{"formula": "BaNiVS3", "sg": "Cmcm", "case": "no spin", "xc": "r²SCAN", "shear modulus [GPa]": 45.9, "Young's modulus [GPa]": 116}
{"formula": "LiF (lithium fluoride)", "sg": "#38", "xc": "r2SCAN+rVV10", "net moment [μB/atom]": 0.00}
{"formula": "CsPt2Se3", "sg": "R-3m", "xc": "HSE06", "theoretical least direct gap [eV]": 1.76}
{"formula": "Sc2Mg3Si3O12", "sg": "#14", "xc": "r²SCAN", "energy of formation [eV/atom]": -3.26}
{"formula": "V2NiB2 (vanadium nickel boride)", "sg": "#127", "xc": "r²SCAN", "net moment [μB/atom]": 0.00}
{"formula": "CdSnBi intermetallic", "sg": "#166", "xc": "r²SCAN", "net moment [μB/atom]": 0.00}
{"formula": "Ca2NiH6 (calcium nickel hydride)", "sg": "#225", "xc": "r²SCAN", "volume [Å³/atom]": 9.5}
{"formula": "TlAg3Se2 (thallium silver selenide)", "sg": "#164", "xc": "PBE", "density [g/cm³]": 6.23, "energy above competing phases [meV/atom]": 8, "cohesive energy [eV/atom]": 2.64}
{"formula": "LuGdO2Te", "sg": "#64", "xc": "r²SCAN", "net moment [μB/atom]": 0.00}
{"formula": "V4C3 (vanadium carbide)", "sg": "#221", "xc": "r²SCAN", "largest atomic moment [μB]": 0.42, "magnetisation [T]": 0.10, "size of the spin polarisation at Fermi level [%]": 10, "lead of parallel spins over the best other order [meV per magnetic atom]": -5}
{"formula": "CdRb2SiTe4", "sg": "#121", "xc": "HSE06", "theoretical band gap [eV]": 1.87}
{"formula": "LiScPd2 intermetallic", "sg": "#225", "xc": "PBE", "theoretical band gap [eV]": 0.00}
{"formula": "BeNiF5 (beryllium nickel fluoride)", "sg": "#1", "xc": "r2SCAN+U", "largest atomic moment [μB]": 1.68, "magnetisation [T]": 0.16, "lead of parallel spins over the best other order [meV per magnetic atom]": 0.0}
{"formula": "BaPa2TiN5 (barium protactinium titanium nitride)", "sg": "#71", "xc": "HSE06", "volume [Å³/atom]": 14.4}
{"formula": "AcPo", "sg": "Pm-3m", "xc": "PBE", "volume [Å³/atom]": 36.2}
{"formula": "Co6Ga2Se7S2", "sg": "P31m", "xc": "r²SCAN", "volume [Å³/atom]": 21.4}
{"formula": "PdGeF8", "sg": "#15", "xc": "PBE", "net moment [μB/atom]": 0.00}
{"formula": "L12 Ni3Ti", "xc": "r²SCAN", "theoretical band gap [eV]": 0.00}
{"formula": "Cs2KYBr6 (cesium potassium yttrium bromide)", "sg": "#84", "xc": "r2SCAN+rVV10", "theoretical band gap [eV]": 4.61}
{"formula": "Na3Au3Sb2 (sodium gold antimonide)", "sg": "#166", "xc": "r2SCAN+rVV10", "bulk modulus [GPa]": 36}
{"formula": "CeMnGe", "sg": "P4/nmm", "xc": "PBE", "volume [Å³/atom]": 20.5}
{"formula": "YZr3Si4", "sg": "Pmma", "case": "compare: mixture", "xc": "LDA against the same mixture", "energy in LDA above the mixture of its competing phases [meV per atom]": 30}
{"formula": "BaSrAuBi intermetallic", "sg": "#216", "xc": "r²SCAN", "Bader charge of Au [e]": -1.10}
{"formula": "Hg2O", "sg": "C2/c", "xc": "r2SCAN+rVV10", "density [g/cm³]": 12.18, "energy above competing phases [meV/atom]": 18, "cohesive energy [eV/atom]": 1.73}
{"formula": "CsCl-type AlGd", "xc": "r²SCAN", "bulk modulus [GPa]": 62}
{"formula": "AlCrO4 (aluminum chromium oxide)", "sg": "#63", "xc": "r2SCAN+U", "volume [Å³/atom]": 10.7}
{"formula": "Pa2Cu intermetallic", "sg": "#166", "xc": "optB86b-vdW", "net moment [μB/atom]": 0.00}
{"formula": "YZrS2", "sg": "P4/mmm", "xc": "r²SCAN", "theoretical band gap [eV]": 0.00}
{"formula": "Li2MgCo3O8 (lithium magnesium cobalt oxide)", "sg": "#12", "xc": "r2SCAN+U", "density [g/cm³]": 4.27, "energy above competing phases [meV/atom]": 94}
{"formula": "CsAgTe", "sg": "Cmcm", "xc": "r2SCAN+rVV10", "density [g/cm³]": 4.99, "cohesive energy [eV/atom]": 2.84}
{"formula": "CsLiCrO4 (lithium cesium chromate)", "sg": "#82", "xc": "r²SCAN", "net moment [μB/atom]": 0.00}
{"formula": "Ag2FeO4 (silver iron oxide)", "sg": "#70", "xc": "PBE", "volume [Å³/atom]": 14.1}